- O₃PdSr₂ [No. 71], -1% uniaxial deformation along [001]: PET-OMat-S+D3(BJ) (machine-learned potential) lowest q = 0 optical phonon frequency ν_opt (minus sign if imaginary) -116.7 cm-1
- ordered Cd₀.₅Zn₀.₅O [No. 115], +0.75% uniaxial deformation along [100]: PET-MAD-S 1.6 (machine-learned potential) lowest q = 0 optical phonon frequency ν_opt (minus sign if imaginary) 102.7 cm-1
- CoFe₂Ni [No. 225]: SevenNet-l3i5 (machine-learned potential) lowest q = 0 optical phonon frequency ν_opt (minus sign if imaginary) 157.1 cm-1
- cubic barium zirconate, -2.4% uniaxial deformation along [111]: revPBE lowest q = 0 optical phonon frequency ν_opt (minus sign if imaginary) 94.59 cm-1
- Fe₄Ni [No. 69]: EAM (force field) lowest q = 0 optical phonon frequency ν_opt (minus sign if imaginary) 27.83 cm-1
- AlGaPSb [No. 160]: PET-OMat-S (machine-learned potential) lowest q = 0 optical phonon frequency ν_opt (minus sign if imaginary) 40.10 cm-1
- GaAlAsSb [P3m1]: PET-OMat-S (machine-learned potential) lowest q = 0 optical phonon frequency ν_opt (minus sign if imaginary) 54.03 cm-1
- Cd₂Se₃TeZn₂ [No. 25]: PBE lowest q = 0 optical phonon frequency ν_opt (minus sign if imaginary) 37.78 cm-1
- GaSSeTl [No. 187]: PET-OMat-S+D3(BJ) (machine-learned potential) lowest q = 0 optical phonon frequency ν_opt (minus sign if imaginary) 17.10 cm-1
- CdFMgN [No. 156], biaxial ε∥ = +1.5%, (0001) plane: PET-OMat-S (machine-learned potential) lowest q = 0 optical phonon frequency ν_opt (minus sign if imaginary) 76.08 cm-1
- AlB2-type ZrB2 [P6/mmm]: PET-OMat-S (machine-learned potential) lowest q = 0 optical phonon frequency ν_opt (minus sign if imaginary) 449.2 cm-1
- CdI2-type rhodium ditelluride, biaxial ε∥ = -2.4%, (0001) plane: PBE lowest q = 0 optical phonon frequency ν_opt (minus sign if imaginary) 111.9 cm-1
- SnSi3O8 [C2/m], +2% biaxial strain in the (010) plane: PBEsol lowest q = 0 optical phonon frequency ν_opt (minus sign if imaginary) 125.9 cm-1, ⟨ε∞⟩ 3.783, mean long-wavelength refractive index 1.945
- gamma-CuBr [F-43m], +1% uniaxial strain along [111]: PBE+D3(BJ) lowest q = 0 optical phonon frequency ν_opt (minus sign if imaginary) 149.8 cm-1
- BIn₂Sb₃ [No. 164]: MACE-MPA-0 (machine-learned potential) lowest q = 0 optical phonon frequency ν_opt (minus sign if imaginary) 11.51 cm-1
- Al2AsSb [R3m], +2.4% shear strain between [0001] and [1-100]: PBEsol lowest q = 0 optical phonon frequency ν_opt (minus sign if imaginary) 55.68 cm-1
- Cu3Al2S6 [R3]: SevenNet-l3i5 (machine-learned potential) lowest q = 0 optical phonon frequency ν_opt (minus sign if imaginary) 71.22 cm-1
- ordered Mg₀.₅Zn₀.₅O [No. 166], biaxial ε∥ = -0.5%, (0001) plane: PBE lowest q = 0 optical phonon frequency ν_opt (minus sign if imaginary) 184.2 cm-1
- platinum monogermanide (PtGe) [No. 186]: rev-vdW-DF2 lowest q = 0 optical phonon frequency ν_opt (minus sign if imaginary) 37.06 cm-1
- BGeLiO₄ [No. 82], biaxial ε∥ = +2.4%, (001) plane: PBEsol lowest q = 0 optical phonon frequency ν_opt (minus sign if imaginary) 228.1 cm-1
- AlInN₃Y [No. 107]: PET-OMat-S (machine-learned potential) lowest q = 0 optical phonon frequency ν_opt (minus sign if imaginary) -276.0 cm-1
- zinc silicon nitride (ZnSiN₂) [No. 160]: PBEsol lowest q = 0 optical phonon frequency ν_opt (minus sign if imaginary) 163.8 cm-1
- Cu₃LiO₈ [No. 38]: MACE-MPA-0 (machine-learned potential) lowest q = 0 optical phonon frequency ν_opt (minus sign if imaginary) -31.14 cm-1
- titanium disulfide (TiS₂) [No. 164], biaxial ε∥ = +1.5%, (0001) plane: LDA lowest q = 0 optical phonon frequency ν_opt (minus sign if imaginary) 164.4 cm-1
- CuGaSTe [No. 160]: PBEsol+D3(BJ) lowest q = 0 optical phonon frequency ν_opt (minus sign if imaginary) 39.03 cm-1
- zincblende zinc selenide [No. 216], biaxial ε∥ = -1.5%, (001) plane: Stillinger-Weber (force field) lowest q = 0 optical phonon frequency ν_opt (minus sign if imaginary) 339.2 cm-1
- V4CN3 [Pm-3m]: GFN1-xTB (tight binding) lowest q = 0 optical phonon frequency ν_opt (minus sign if imaginary) 123.8 cm-1
- barium chloride (BaCl₂) [No. 62], ε_biax = -3.6% in the (001) plane, all other strains zero: PBEsol lowest q = 0 optical phonon frequency ν_opt (minus sign if imaginary) 47.30 cm-1, ⟨ε∞⟩ 3.568, mean long-wavelength refractive index 1.889; vs experimental value: unstrained BaCl2 (α, Pnma): refractive index 1.73 (at 589 nm)
- ordered Si₀.₇₅Sn₀.₂₅ [No. 115]: PBE lowest q = 0 optical phonon frequency ν_opt (minus sign if imaginary) 97.94 cm-1
- ordered Zr₀.₇₅Hf₀.₂₅ [No. 221]: PET-OMat-S (machine-learned potential) lowest q = 0 optical phonon frequency ν_opt (minus sign if imaginary) 91.55 cm-1
- ScGaN2 [R-3m], on the lattice of ScInN2: PBEsol lowest q = 0 optical phonon frequency ν_opt (minus sign if imaginary) -36.89 cm-1
- rhombohedral germanium telluride: PBEsol lowest q = 0 optical phonon frequency ν_opt (minus sign if imaginary) 73.20 cm-1